compound  symmetry  system  theory  remark  substitution energy [eV]
monoclinic Ge2HfO8Ti  No. 6  F substituting for O (site 7 of 8), 1 in 32  hybrid DFT (HSE06)  -  -0.1
trigonal Ge2Si5Sn5  No. 156  P substituting for Si (site 5 of 5), 1 in 15  PET-MAD-S 1.6 (machine-learned potential)  -  0.4
triclinic Ag2Mg13  No. 2  In substituting for Ag, 1 in 6  DFT (r2SCAN)  -  0.2
delta-molybdenum mononitride  No. 186  Al substituting for Mo (site 1 of 2), 1 in 16  DFT (PBEsol)  doubtful: a reported test of magnetic order or of stability may not show what is said of it  0.3
orthorhombic Ge4MnNi3Sr2  No. 21  Fe substituting for Ni (5-fold site), 1 in 9  PET-OMat-S (machine-learned potential)  -  1.0
orthorhombic AgAu4Ba2Sb3  No. 21  Pt substituting for Au (site 3 of 3), 1 in 12  hybrid DFT (HSE06)  -  -0.7
SrB4O7  Pmn21  H substituting for O (site 3 of 4), 1 in 28  r²SCAN+D3(BJ)-ATM  doubtful: it includes the strain energy of another functional's geometry  7.4
rhombohedral As3Ga7P3Sb  No. 160  Sn substituting for Ga (site 5 of 7), 1 in 21  DFT (PBEsol)  doubtful: it relaxed to a cell whose proportions differ from the given one's by over 8%  1.3
AgBiSBr2  Cmcm  Cl substituting for S, 1 in 6  N12  doubtful: it includes the strain energy of another functional's geometry  0.1
tetragonal AuPt8  No. 139  Pd substituting for Pt (next to 1 Au and 11 Pt), 1 in 24  r²SCAN+SOC  doubtful: it includes the strain energy of another functional's geometry  -0.2
Y3InN2  P63/mmc  Bi substituting for Y (3-fold site), 1 in 18  PET-MAD-S 1.6 (machine-learned potential)  -  2.3
orthorhombic lead dioxide  No. 62  Nb substituting for Pb, 1 in 8  DFT (r2SCAN)  -  -7.2
rhombohedral Ca4GeN8Sn3  No. 166  Sb substituting for Sn, 1 in 6  DFT (LDA)  doubtful: it includes the strain energy of another functional's geometry  1.9
BaCu2Si  R-3m  Ni substituting for Cu, 1 in 16  MS-B86bl  doubtful: it includes the strain energy of another functional's geometry  -0.3
L12 Pd3V  -  Sr substituting for vanadium, 1 in 8  DFT (r2SCAN)  doubtful  -0.2
sulvanite-type copper tantalum telluride  -  Bi substituting for Te, 1 in 16  DFT (PBEsol)  -  1.7
trigonal titanium disilicide  No. 153  Ga substituting for Ti, 1 in 9  r²SCAN+SOC  doubtful: it includes the strain energy of another functional's geometry  3.6
rhombohedral Rh3Zn  No. 166  In substituting for Zn (site 2 of 2), 1 in 9  DFT (LDA)  doubtful: it includes the strain energy of another functional's geometry  0.4
monoclinic Ca2In3Pt2Sn  No. 8  Zr substituting for Ca (next to 8 In, 3 Pt and 2 Sn), 1 in 8  r²SCAN+SOC  doubtful: it includes the strain energy of another functional's geometry  1.1
Rb2TaSCl5  I4mm  Sb substituting for S, 1 in 4  MACE-MPA-0 (machine-learned potential)  -  3.2
orthorhombic Ba2Ga4Pd3Sn  No. 21  Sr substituting for Ba, 1 in 6  MACE-MPA-0 (machine-learned potential)  -  -0.1
tetragonal Nb2PtSi2  No. 127  Au substituting for Pt, 1 in 6  DFT (LDA)  doubtful: it includes the strain energy of another functional's geometry  1.5
rhombohedral PdPt2Si4  No. 166  Au substituting for Pt, 1 in 8  PET-OMat-S (machine-learned potential)  -  1.8
L12 Pt3Ti  No. 221  Al substituting for Pt, 1 in 24  DFT (r2SCAN)  -  0.3
rhombohedral lead hafnate  No. 161  Ag substituting for Pb, 1 in 6  DFT (r2SCAN)  -  3.3
orthorhombic strontium gallate  No. 40  N substituting for O (site 1 of 3), 1 in 24  DFT (r2SCAN)  -  5.1
orthorhombic Ge4La2Pd3Zn  No. 21  In substituting for Ge (site 2 of 3), 1 in 12  PET-OMat-S (machine-learned potential)  -  0.5
B2 AlIr  No. 221  Zr substituting for Ir, 1 in 16  DFT (LDA)  doubtful: it includes the strain energy of another functional's geometry  2.9
monoclinic AsSc3Te  No. 11  Bi substituting for Sc (12-fold site), 1 in 18  r²SCAN+SOC  doubtful: it includes the strain energy of another functional's geometry  0.7
YbPdPb  P-62m  Y substituting for Yb, 1 in 9  PET-OMat-S (machine-learned potential)  -  -0.1
tetragonal GeMgY  No. 139  Sn substituting for Ge, 1 in 10  DFT (PBEsol)  -  0.3
wurtzite zinc sulfide  -  vanadium substituting for Zn, 1 in 24  SOGGA  doubtful: it includes the strain energy of another functional's geometry  1.7